Simulation summary

GGA-PBEsol run on Σ7 (321)[-111] symmetric tilt grain boundary in fcc Rh (remark: the same calculation in r2SCAN missed its lab check) finished: interfacial energy of the grain boundary = 1.522 J/m²
r²SCAN run on amorphous indium gallium zinc oxide (In:Ga:Zn = 2:3:1 in atomic ratio) with interstitial hydrogen, O-In2Zn1 sites, averaged (remark: a learned potential made the glass; not checked against measurements) finished: E − ⟨E⟩ over O sites at q = +1 = -0.31 eV
r²SCAN+rVV10 run on anion-substituted rock-salt Al₀.₇₅Sc₀.₂₅N with O on 6.25% of the anion sublattice and compensating vacancies on 2.08% of the cation sublattice, fully relaxed Al₃₅Sc₁₂N₄₅O₃ supercell, one special quasi-random structure finished: volume/cation = 18.08 Å3
GGA-PBEsol run on La on Ru's site in a stack of amorphous HfO2 between Ru(0001) electrodes, 1.0 Å from the electrode's outer plane at interface 1, at a site bonded to 1 Hf + 9 Ru, 10.5×10¹³ per cm² (remark: one site in one model; the defect moves or rebonds away from this site; not checked against measurements) finished: ΔEf at the electrode Fermi energy (reference states: dhcp-La, hcp-Ru) = -0.24 eV
HSE06 on r²SCAN geometries run on amorphous oxide with a metal composition of In:Ga:Zn = 4:1:1, In atom (bonded to 5 O; to 6 O without the defect; 3.97 Å from the defect) (the higher in coupling of 2 such) at an O vacancy (charge +2; the missing O was bonded to 2 In and 2 Ga; nearest metals Ga at 2.2 Å, In at 2.3 Å, In at 2.5 Å, Ga at 2.8 Å and Zn at 3.3 Å) (remark: such values missed their lab check, which had only other elements; a learned potential made the glass; includes a lasting rearrangement of the glass) finished: ¹¹⁵In quadrupolar coupling constant C_Q = 219 MHz
HSE06 on r²SCAN geometries run on amorphous oxide with a metal composition of In:Ga:Zn = 1:4:1, O atom (bonded to 3 Ga; to 1 In and 2 Ga without the defect; 1.75 Å from the defect) at an O vacancy (charge +2; the missing O was bonded to 1 In and 2 Ga; nearest metals Ga at 1.7 Å, Ga at 2.1 Å, In at 2.8 Å, Zn at 3.0 Å and Ga at 3.4 Å) (remark: such values missed their lab check; a learned potential made the glass) finished: ¹⁷O quadrupolar coupling constant C_Q = 5.17 MHz
r²SCAN+rVV10//PBE0-D3(BJ) run on gas-phase reaction AlH2(iPr-amd) → AlH(CH3CH(CH3)NC(CH2)NCH(CH3)CH3) + H2, iPr-amd: N,N'-diisopropylacetamidinate (remark: not checked against measurements) finished: ΔrH(298 K) = 160.3 kJ/mol
r²SCAN run on interstitial O at the CoAl(110)/Si-terminated 3C-SiC(111) interface, interfacial solute density of one atom per 0.90 nm², 8:11 surface cells in coincidence at 12.4°, SiC side strained by 3.1% and -3.3% (remark: this method missed its lab check; an idealized interface, with no sites tried inside the SiC; may not be fully relaxed; the host has moments that may be an artifact; the interface was relaxed in a higher electronic state; includes a transfer of charge that parted faces wouldn't have) finished: Δ(2γ_int) per solute atom in the Rice-Wang model, solute on the SiC fracture surface (negative = embrittling) = -0.41 eV, change in interfacial work of separation ΔW_sep per area, solute on the SiC side after fracture = -0.07 J/m²
r²SCAN+rVV10 run on amorphous SiBCN containing 8 atomic percent hydrogen (modeled as Si₂₈B₂₄N₅₄C₈H₁₀), reaction B-N + HF → B-F + H-N of one molecule with one B-N bond, at one 1.44 Å bond picked for a low transition state, with the attacked B bonded to 3 N, and the leaving N to 1 H, 1 B and 1 Si at angles of 116° and 118° to the bond, at the transition state (remark: the glass is a bond-switching model; the highest of 2 saddles; the attacked bond doesn't fully break) finished: partial charge of the attacked boron from Bader analysis = 2.27 e, q_Bader(leaving N) = -1.86 e, Bader charge q of the F from the incoming molecule = -0.78 e, net Bader charge on the transferring H = 0.66 e
r²SCAN+rVV10 run on AlN (wurtzite), In content 33.3% of cation sites, (0001) monodomain film, in-plane biaxial strain -3%, a single quasi-random Al₃₂In₁₆N₄₈ configuration (remark: not checked against measurements) finished: elastic stiffness coefficient c11 (Voigt notation) = 369 GPa, elastic stiffness coefficient c12 (Voigt notation) = 167 GPa, elastic stiffness coefficient c13 (Voigt notation) = 114 GPa, elastic stiffness coefficient c33 (Voigt notation) = 403 GPa, elastic stiffness coefficient c44 (Voigt notation) = 79 GPa
scalar-relativistic r²SCAN run on pair of neutral F and Sb atoms in vacuum, lowest-energy spin-unrestricted solution found finished: net unpaired electron count at an internuclear distance of 1.8 Å = 2
r²SCAN+rVV10 run on initially bare TiN(100), after replacing 8.4 N per nm² by O, 0.71 nm² cell finished: electron work function = 2.43 eV, work function change upon surface modification = -0.37 eV
B2GP-PLYP-D3(BJ)//ωB97X-D3(BJ) run on the gas-phase dissociative electron attachment e⁻ + InMe2(OMe) → InMe(OMe)⁻ + CH3 (remark: not checked against measurements) finished: minimum energy thermochemically required for the reaction at 0 K = 0.84 eV
r²SCAN+rVV10//rev-vdW-DF2 run on the reaction CH3OH* → CH3O* + H* on Al/Ni-terminated NiAl(110) (remark: the same calculation in rev-vdW-DF2 missed its lab check) finished: forward barrier Ea,fwd, referenced to the adsorbed reactant = 0.58 eV, transition-state energy referenced to the vapor-phase reactant = -0.24 eV
GGA-PBEsol run on body-centered cubic molybdenum, diffusion of the Al_Mo-V_Mo complex, path: the lowest for long-range travel (remark: a rival form or path lies close; this method missed its lab check) finished: migration volume ΔVm = ∂Em/∂P = -0.4 Å3, biaxial strain sensitivity of the activation energy for migration, (110) plane, tension positive, signed minimum over orientations = -46 meV/%, rate of change of the diffusion barrier with equibiaxial tensile strain in the (110) plane, highest value over orientations = 57 meV/%, min. dE_m/dε over orientations (uniaxial stress ∥ [100], tensile ε > 0) = -19 meV/%, maximum strain derivative of the migration barrier over orientations, uniaxial stress along [100] (tensile strain positive) = 15 meV/%
ωB97X-D3(BJ) run on the gas-phase ligand exchange SiH3N(CH3)2 + Al(C2H5)3 → SiH3CH2CH3 + Al(N(CH3)2)(C2H5)2 finished: reaction entropy ΔSr (298 K, 1 bar) = -3.8 J/(mol K), change in zero-point energy on reaction = 4.0 kJ/mol
r²SCAN+rVV10 run on methylated amorphous SiO₂ as a model for SiOCH, with 2.8 Si–CH₃ nm⁻² and 1.4 OH nm⁻², inhibitor layer of FC6H4NH2 (bound by FC6H4NH2 → C6H5NF* + H*, opening a bond of the surface), slab cell with a surface area of 1.45 nm² (remark: this method missed its lab check on layers' densities and losses; one patch of a glass that a learned potential made; the slab may have a lower form; this layer may not form) finished: differential reaction energy per molecule between coverages of 0 and 0.7 nm⁻² = -0.93 eV, differential reaction energy per molecule between coverages of 0.7 and 1.4 nm⁻² = -0.77 eV, differential reaction energy per molecule between coverages of 1.4 and 2.1 nm⁻² = -0.22 eV, differential reaction energy per molecule between coverages of 2.1 and 2.8 nm⁻² = -0.34 eV, differential reaction energy per molecule between coverages of 2.8 and 3.4 nm⁻² = -0.30 eV, differential reaction energy per molecule between coverages of 3.4 and 4.1 nm⁻² = 0.03 eV
r²SCAN run on amorphous oxide with a metal composition of In:Ga:Zn = 3:1:1, Zn atom (neighbours O at 1.97, 2.03, 2.07 and 2.19 Å; H at 1.86 Å; nearest metal Zn at 2.96 Å; 1.79 Å from the defect) at an O vacancy holding one H (charge +1; as H on metal; the missing O was bonded to 2 In and 2 Zn; nearest metals Zn at 1.8 Å, In at 2.2 Å, Zn at 2.6 Å, In at 3.1 Å and Ga at 3.1 Å) (remark: such values missed their lab check; a learned potential made the glass) finished: ⁶⁷Zn NMR quadrupolar coupling parameter C_Q = 16.8 MHz, electric field gradient asymmetry parameter = 0.68
r²SCAN with HSE06 band edges run on tetragonal PbTiO3 in P4mm, interstitial Cr, with the pure elements as reservoirs (remark: a lower state may be missing; not checked against measurements) finished: formation energy ΔEf with the Fermi level at the center of the bandgap = -0.20 eV, most stable charge state with the Fermi level at midgap = 2 e
r²SCAN run on amorphous In-Ga-Zn oxide (In:Ga:Zn = 1:1:2), O atom (neighbours Ga at 1.89 Å (which has 4 O), Zn at 2.07 Å (5 O), In at 2.21 Å (6 O), In at 2.34 Å (4 O); 3.55 Å from the defect) at an O vacancy holding one H (charge 0; as H on metal; the missing O was bonded to 1 In and 3 Zn; nearest metals Zn at 1.7 Å, In at 1.9 Å, Zn at 2.1 Å, Zn at 2.6 Å and Zn at 3.5 Å) (remark: not checked against measurements; a learned potential made the glass; it may ionize in a larger cell; this form is never the stable one in HSE06) finished: one-third of the trace of the ¹⁷O hyperfine tensor = -81.0 MHz, ¹⁷O hyperfine principal value (smallest in magnitude) = -71.0 MHz, principal ¹⁷O hyperfine coupling constant of intermediate magnitude = -71.0 MHz, principal value of A(¹⁷O) with the largest magnitude = -100 MHz
r²SCAN run on zinc-blende BP in F-43m, F on P's site finished: QTAIM charge of the F atom with the defect in the +1 charge state = -0.86 e, QTAIM charge of the F atom with the defect in the 0 charge state = -0.87 e, QTAIM charge of the F atom with the defect in the -1 charge state = -0.89 e
PBEsol on HSE06 geometries run on α-Al2O3 in R-3c, interstitial O, charge -1, spin 1/2, about C2 symmetry, nucleus: Al with 7 O at 1.85 to 2.14 Å, 1.85 Å from the atom with the most spin, mean of 2 alike (remark: this charge is never the stable one) finished: ²⁷Al quadrupolar coupling constant = 2.11 MHz, integrated spin magnetization in the atom's Voronoi volume = -0.004 electrons
HSE06 ΔSCF on r²SCAN geometries run on melt-quenched amorphous InGaZnO₄ (quench rate 270 K/ps), O atom (neighbours Zn at 1.91 Å (which has 4 O), In at 2.11 Å (5 O), In at 2.15 Å (3 O); 3.48 Å from the defect) at an O vacancy holding one H (charge -1; as H on metal; the missing O was bonded to 2 In and 1 Ga; nearest metals Zn at 1.7 Å, In at 2.0 Å, In at 2.5 Å, Zn at 3.0 Å and Ga at 3.5 Å) (remark: not checked against measurements; a learned potential made the glass; it may ionize in a larger cell; metals trap two of the electrons, and in HSE06 such forms are almost never as stable as charge +1; without the cell's charged background, about 0.2 eV higher per unit of positive charge) finished: O 1s chemical shift in binding energy, referenced to the average of all O sites in the defect-free film = -1.56 eV
ωB97X-D3(BJ) run on gaseous TaCl4(NSi2H6)⁺, doublet, cation of: tetrachloro(disilylamido)tantalum finished: max. bond angle Cl-Ta-N = 142 degrees